coherently strained V on Ir(100) was studied in rev-vdW-DF2 (remark: the same calculation in r2SCAN+rVV10 missed its lab check on wetting; the program warned about an electronic state), where its binding energy per atom of the first monolayer against free atoms (positive if bound) equals 5.98 eV.
Within rev-vdW-DF2, coherently strained Nb on V(100) (remark: the same calculation in r2SCAN+rVV10 missed its lab check on wetting; the program warned about an electronic state) is found to have a binding energy per atom of the first monolayer against free atoms (positive if bound) of 7.44 eV.
coherently strained Co on Cu(100) was studied in r2SCAN+rVV10 (remark: this method missed its lab check on wetting), where its binding energy per atom of the first monolayer against free atoms (positive if bound) equals 4.40 eV and its energy per atom to bury the first monolayer under the substrate's top layer equals -0.15 eV.
coherently strained Pd on Zr(0001) was studied in RPBE (remark: the same calculation in r2SCAN+rVV10 missed its lab check on wetting; the slab's magnetism may be an artefact), where its binding energy per atom of the first monolayer against free atoms (positive if bound) equals 4.25 eV and its energy per atom to bury the first monolayer under the substrate's top layer equals 0.51 eV.
coherently strained Pt on Zn(0001) was studied in GGA-PBEsol (remark: the same calculation in r2SCAN+rVV10 missed its lab check on wetting; the program warned about an electronic state), where its binding energy per atom of the first monolayer against free atoms (positive if bound) equals 6.38 eV.
Within r2SCAN+rVV10, pseudomorphic Co on Ni(110) (remark: this method missed its lab check on wetting; the program warned about an electronic state) is found to have a binding energy per atom of the first monolayer against free atoms (positive if bound) of 4.90 eV and an energy per atom to bury the first monolayer under the substrate's top layer of -0.05 eV.
coherently strained Ni on Au(110) was studied in rev-vdW-DF2 (remark: the same calculation in r2SCAN+rVV10 missed its lab check on wetting; the program warned about an electronic state; includes a change of the substrate itself; a form with a torn or sheared substrate is lower), where its binding energy per atom of the first monolayer against free atoms (positive if bound) equals 4.16 eV.
coherently strained Ni on Cu(100) was studied in rev-vdW-DF2 (remark: the same calculation in r2SCAN+rVV10 missed its lab check on wetting; the program warned about an electronic state), where its binding energy per atom of the first monolayer against free atoms (positive if bound) equals 4.45 eV.
coherently strained Ni on Rh(100) was studied in rev-vdW-DF2 (remark: the same calculation in r2SCAN+rVV10 missed its lab check on wetting; the program warned about an electronic state), where its binding energy per atom of the first monolayer against free atoms (positive if bound) equals 4.92 eV.
Within rev-vdW-DF2, pseudomorphic nickel on a bare MgO (100) surface (remark: the same calculation in r2SCAN+rVV10 missed its lab check on wetting; the program warned about an electronic state) is found to have a binding energy per atom of the first monolayer against free atoms (positive if bound) of 2.78 eV.
Within r2SCAN+rVV10, coherently strained Co on Al(111) (remark: this method missed its lab check on wetting) is found to have a binding energy per atom of the first monolayer against free atoms (positive if bound) of 4.22 eV and an energy per atom to bury the first monolayer under the substrate's top layer of -0.97 eV.
Within GGA-PBEsol, pseudomorphic Pb on a WSe2 monolayer (remark: the same calculation in r2SCAN+rVV10 missed its lab check on wetting; the program warned about an electronic state) is found to have a binding energy per atom of the first monolayer against free atoms (positive if bound) of 2.82 eV.
Within RPBE, coherently strained Pd on Cu(100) (remark: the same calculation in r2SCAN+rVV10 missed its lab check on wetting) is found to have a binding energy per atom of the first monolayer against free atoms (positive if bound) of 3.18 eV and an energy per atom to bury the first monolayer under the substrate's top layer of 0.02 eV.
coherently strained Nb on Al(100) was studied in GGA-PBEsol (remark: the same calculation in r2SCAN+rVV10 missed its lab check on wetting; the program warned about an electronic state), where its binding energy per atom of the first monolayer against free atoms (positive if bound) equals 7.15 eV.
Within rev-vdW-DF2, pseudomorphic V on Fe(100) (remark: the same calculation in r2SCAN+rVV10 missed its lab check on wetting; the program warned about an electronic state) is found to have a binding energy per atom of the first monolayer against free atoms (positive if bound) of 5.65 eV.
Within GGA-PBEsol, coherently strained Pt on Mg(0001) (remark: the same calculation in r2SCAN+rVV10 missed its lab check on wetting; the program warned about an electronic state) is found to have a binding energy per atom of the first monolayer against free atoms (positive if bound) of 6.25 eV.
Within GGA-PBEsol, pseudomorphic Nb on Au(110) (remark: the same calculation in r2SCAN+rVV10 missed its lab check on wetting; the program warned about an electronic state) is found to have a binding energy per atom of the first monolayer against free atoms (positive if bound) of 6.66 eV.
Within rev-vdW-DF2, coherently strained Ni on Ti(0001) (remark: the same calculation in r2SCAN+rVV10 missed its lab check on wetting; the program warned about an electronic state; the slab's magnetism may be an artefact) is found to have a binding energy per atom of the first monolayer against free atoms (positive if bound) of 5.27 eV.
coherently strained Nb on Mo(100) was studied in GGA-PBEsol (remark: the same calculation in r2SCAN+rVV10 missed its lab check on wetting; the program warned about an electronic state), where its binding energy per atom of the first monolayer against free atoms (positive if bound) equals 8.19 eV.
Within rev-vdW-DF2, pseudomorphic Ni on Al(100) (remark: the same calculation in r2SCAN+rVV10 missed its lab check on wetting; the program warned about an electronic state) is found to have a binding energy per atom of the first monolayer against free atoms (positive if bound) of 5.03 eV.
coherently strained V on Rh(100) was studied in rev-vdW-DF2 (remark: the same calculation in r2SCAN+rVV10 missed its lab check on wetting; the program warned about an electronic state), where its binding energy per atom of the first monolayer against free atoms (positive if bound) equals 5.67 eV.
Within rev-vdW-DF2, coherently strained V on Au(111) (remark: the same calculation in r2SCAN+rVV10 missed its lab check on wetting; the program warned about an electronic state) is found to have a binding energy per atom of the first monolayer against free atoms (positive if bound) of 4.34 eV.
coherently strained Nb on Ag(111) was studied in rev-vdW-DF2 (remark: the same calculation in r2SCAN+rVV10 missed its lab check on wetting; the program warned about an electronic state), where its binding energy per atom of the first monolayer against free atoms (positive if bound) equals 6.18 eV.
pseudomorphic Co on bare Ta-terminated theta-TaN(0001) was studied in r2SCAN+rVV10 (remark: this method missed its lab check on wetting; the slab's magnetism may be an artefact), where its binding energy per atom of the first monolayer against free atoms (positive if bound) equals 5.03 eV.